Computed values

- HfZrO4 (Pc), N on O's site next to Y on Zr's site, polar orthorhombic phase, Hf and Zr in alternate (001) planes, charge +3, spin 1/2, on the O site with 1 Hf and 2 Zr at a mean 2.11 Å, about C1 symmetry, nucleus: O with 2 Hf at 2.06 to 2.36 Å and 2 Zr at 2.16 to 2.22 Å, 3.5 Å from the atom with the most spin: HSE06 a_iso(¹⁷O) -2.95 MHz, uniaxial hyperfine constant b of the oxygen-17 nucleus (A∥ = a + 2b) -1.52 MHz, integrated spin magnetization in the atom's Voronoi volume 0.008 electrons, local p-channel spin population (PAW-sphere projection) 0.006 electrons
- monoclinic hafnia (P2_1/c, no. 14), tungsten–silicon defect pair (W_Hf–Si_Hf), net spin 0 μB at charge +2 and 1 μB at charge +1: HISS (remark: such values missed their lab check) vertical emission energy for radiative electron capture at charge state +2 2.04 eV, vertical photoionization energy for electron emission from charge state +1 4.04 eV
- gaseous P(iPr)3, name: triisopropylphosphine: binary-encounter-Bethe (BEB) theory on Hartree-Fock orbitals with an ωB97M-V threshold (remark: not checked against measurements) incident electron energy at maximum ionization cross section 72 eV
- a shorted capacitor of monoclinic (P21/c) ZrO2 (001) between Ni(001) electrodes, 8 cation planes thick, clamped to the polar phase's lattice, twofold axis a along the polar phase's long axis, fcc Ni strained to fit the film, abrupt single-domain model: LDA on r2SCAN+rVV10 geometries (remark: the same calculation in HSE06 missed its lab check) (φ_n,top + φ_n,bottom)/2 0.93 eV, Φ_Bp (mean of top and bottom interfaces) 2.69 eV
- Al(CH3CH(CH2)CH3) adsorbed on Al/Cu-terminated θ-CuAl2(101): rev-vdW-DF2 shortest interfacial Al–Cu bond, adsorbate Al to surface Cu 2.52 Å, shortest Al_ads–Al_surf distance 2.75 Å, aluminum–carbon bond length in the adsorbate 1.99 Å, intra-adsorbate C–C bond length 1.53 Å
- WN (Pm-3m), S trapped at a vacancy of N, S next to 4 W and 8 N, including the vacancy's formation, S taken from H2S with release of H2, removed N referred to the pure element: RPBE on rescaled r2SCAN geometries (remark: not checked against measurements) solution energy without ZPE correction 2.49 eV, zero-point-corrected dissolution energy (zero-point term from r²SCAN) 2.43 eV
- bare Ag(111), ordered monolayer of the amine C12H27N (R-NH2 → RNH2*, R = dodecyl): rev-vdW-DF2 (remark: not checked against measurements; a small difference, which magnifies errors; at one density or more, not every molecule is bonded to the surface) reaction energy ΔE_r per molecule inserted into the monolayer (from 4.63 to 5.56 molecules/nm², negative if downhill) -2.1 eV
- C (Fd-3m), interstitial Ag: G0W0 from r2SCAN + r2SCAN relaxation energies (remark: a lower state may be missing; not converged with the cell's size; less sure for a partly filled d or f shell; the host's gap may be too narrow; not checked against measurements) (0/-1) thermodynamic transition level above the valence band edge 3.24 eV
- an adlayer of AlCl on Rh(100), 1.16 nm² cell: rev-vdW-DF2 eΦ at an adsorbate coverage of 10.3 per nm² 5.38 eV, layer-averaged Bader charge of the adsorbates at a surface density of 10.3 nm⁻² 1.16 e, eΦ at an adsorbate coverage of 11.2 per nm² 6.17 eV, layer-averaged Bader charge of the adsorbates at a surface density of 11.2 nm⁻² 1.21 e
- initially bare GaN(10-10), after replacing 2 N by 3 O at 3.0 places per nm², 0.99 nm² cell: r2SCAN+rVV10 HOMO level of the slab's upper half relative to vacuum -7.20 eV, local LUMO energy in the slab's upper half (vacuum level as zero) -5.37 eV
- amorphous form of In2O3, In atom (neighbours O at 2.14, 2.14, 2.16, 2.18 and 2.34 Å; H at 2.04 Å; nearest metal In at 3.14 Å; 2.04 Å from the defect) at an O vacancy holding one H (charge +1; as H on metal; the missing O was bonded to 4 In; nearest metals In at 2.2 Å, In at 2.3 Å, In at 2.3 Å, In at 2.6 Å and In at 3.9 Å): r2SCAN (remark: not checked against measurements; a learned potential made the glass; without the cell's charged background, about 0.2 eV higher per unit of positive charge; with the core hole its sign may differ) initial-state In 1s core-level binding energy shift relative to the In average in the defect-free film 0.28 eV, ΔE_B(In 1s, initial state) with respect to the same site in the defect-free cell 0.30 eV
- amorphous In-Ga-Zn oxide (In:Ga:Zn = 1:3:2), Ga atom (bonded to 5 O; to 4 O without the defect; 3.90 Å from the defect) at an O vacancy holding one H (charge +1; as H on metal; the missing O was bonded to 2 Ga and 1 Zn; nearest metals Ga at 1.8 Å, Zn at 2.0 Å, Ga at 2.8 Å, Zn at 3.3 Å and Ga at 3.5 Å): HSE06 on r2SCAN geometries (remark: such values missed their lab check; a learned potential made the glass; includes a lasting rearrangement of the glass) C_Q(⁷¹Ga) -13.8 MHz
- BCl3 on the AlN(10-10) surface, terminated by F on the outermost Al and H on the outermost N, one per atom, coverage 1.08 per nm², reacted: split into BFCl2 (with F from the surface, unbound) and Cl (on Al), 1 B-Cl bond opened: ωB97M-V//r2SCAN+rVV10 (remark: not checked against measurements; other products may be lower) reactive adsorption energy relative to the gas-phase molecule (negative = exothermic) -0.88 eV
- indium zinc oxide (amorphous, 1 In per 5 Zn), random O atom, defect-free: r2SCAN with a full core hole (remark: such values missed their lab check; a learned potential made the glass) O K-edge absorption onset averaged over the 20 sites bonded to 1 In and 3 Zn (0.25 Mb threshold, 1 eV broadening, calibrated to the measured ZnO peak) 531.82 eV, O K-edge onset for O bonded to 4 Zn (σ = 0.25 Mb, 1 eV broadening, calibrated to expt. ZnO peak, avg. of 16 sites) 532.06 eV, normalized first moment of the O K-edge absorption spectrum over 528–548 eV (1 eV broadening, calibrated to the measured ZnO peak, 48-site average) 538.57 eV, O K-edge absorption centroid (528–548 eV, 1 eV broadening, calibrated to the measured ZnO peak, minimum over 48 sites) 538.07 eV, center of gravity of the O K-edge absorption spectrum between 528 and 548 eV (broadened by 1 eV, calibrated against the measured peak of ZnO, highest of 48 sites) 538.96 eV, O K-edge centroid scatter (1σ, 48 sites) 0.20 eV
- amorphous InGaZnO4 network, reaction In-O + HBr → In-Br + H-O of one molecule with one In-O bond, at one 2.19 Å bond picked as typical, with the attacked In bonded to 6 O, and the leaving O to 4 In at angles of 108°, 112° and 139° to the bond: PBE0-D3(BJ) on r2SCAN+rVV10 geometries (remark: a learned potential made the glass; the molecule falls apart with no barrier; the attacked bond doesn't fully break) calculated supercell band gap at Γ in the product state 2.82 eV
- Si2N2O (disilicon dinitride oxide) (Cmc2_1, no. 36), vanadium replacing silicon, charge -2, spin 3/2, about C1 symmetry, nucleus: Si with 1 O at 1.64 Å and 3 N at 1.65 to 1.75 Å, 3.06 Å from the atom with the most spin: HSE06 integrated spin magnetization in the atom's Voronoi volume 0.009 electrons, spin-up minus spin-down s occupation in the atom's PAW sphere 0.002 electrons, local p-channel spin population (PAW-sphere projection) 0.002 electrons, atomic d spin population ρ_d (PAW sphere) 0.002 electrons
- CdF2(111), reaction Cd(NH3)* + 2 F* → Cd vacancy + CdF2(NH3)(g) at a top Cd atom (originally bonded to 7 F), 1.50 nm² cell: ωB97M-V//r2SCAN+rVV10 (remark: not checked against measurements) ΔE_des of the etch product 4.93 eV
- Ni(CH2CHCH2)Cp adsorbed on Ni/Si-terminated NiSi(111) precovered with 5.2 Cl per nm², 1.16 nm² cell: optB88-vdW//rev-vdW-DF2 (remark: the same calculation in rev-vdW-DF2 missed its lab check on clean surfaces; the search may have missed a lower arrangement of the layer) ΔE_f (ref. gaseous Ni(C3H5)(C5H5)) -0.87 eV
- Si42C10O64 model of amorphous silicon oxycarbide containing 9 at.% carbon and no hydrogen, reaction Si-C + HBr → Si-Br + H-C of one molecule with one Si-C bond, at one 1.89 Å bond picked as typical, with the attacked Si bonded to 2 O and 2 C, and the leaving C to 4 Si at angles of 82°, 112° and 120° to the bond: transition-state theory on r2SCAN+rVV10 (remark: not checked against measurements; the glass is a bond-switching model; no tunnelling or back reaction) pre-exponential factor including the ZPE term at 900 °C (log10 of the value in s⁻¹) 11.9
- amorphous In-Ga-Zn-O (In:Ga:Zn = 1:4:1), O atom (bonded to 1 In and 2 Ga; 3.03 Å from the defect) at an O vacancy (charge 0; the missing O was bonded to 1 In, 2 Ga and 1 Zn; nearest metals Ga at 1.5 Å, Zn at 1.8 Å, In at 2.3 Å, Ga at 2.8 Å and Zn at 3.1 Å): r2SCAN (remark: such values missed their lab check; a learned potential made the glass) ¹⁷O C_Q 4.18 MHz, η (EFG) 0.80
- tetragonal (P42/nmc) ZrO2 with Al on 12.5% of the cation sites and compensating vacancies on 3.12% of the O sites, clamped to the polar phase's (111) plane at -2% biaxial strain, in its own lowest orientation, one quasi-random Zr28Al4O62 cell: r2SCAN (remark: not checked against measurements; the tetragonal cell is distorted, and is tetragonal only on average) calculated E_gap (counting any defect levels) 4.29 eV
- rutile germania, vacancy–gallium defect pair (V_O–Ga_Ge), charge -1: r2SCAN (remark: the vacancy's electrons may be shared out unevenly) QTAIM charge of a single O atom 3.5 Å away from the defect centre -1.28 e
- the reaction SiHCl3* → SiHCl2* + Cl* on Si-terminated PtSi(011) (axes b < a < c) precovered with 5.1 F per nm², 1.58 nm² cell: rev-vdW-DF2 Si–Cl distance in the transition state, breaking bond 2.33 Å, magnitude of the TS imaginary frequency with the slab atoms held fixed 134 cm^-1, total net Bader charge of the adsorbed species in the TS geometry -0.09 e, ΔZPE‡ (forward) -0.02 eV
- atomic N adsorbed on Ir(100): r2SCAN+rVV10//rev-vdW-DF2 (remark: the same calculation in rev-vdW-DF2 missed its lab check) formation energy referenced to gas-phase NH3 and H2 0.72 eV